First-principles data

PET-OMAD-S (machine-learned potential) run on CdHgS2 (P3m1) finished: Voigt–Reuss–Hill shear modulus = 14.85 GPa, Hill Young's modulus EH = 41.11 GPa, single-crystal elastic constant C11 = 80.73 GPa, single-crystal elastic constant C12 = 53.32 GPa, single-crystal elastic constant C13 = 43.26 GPa, single-crystal elastic constant C33 = 92.84 GPa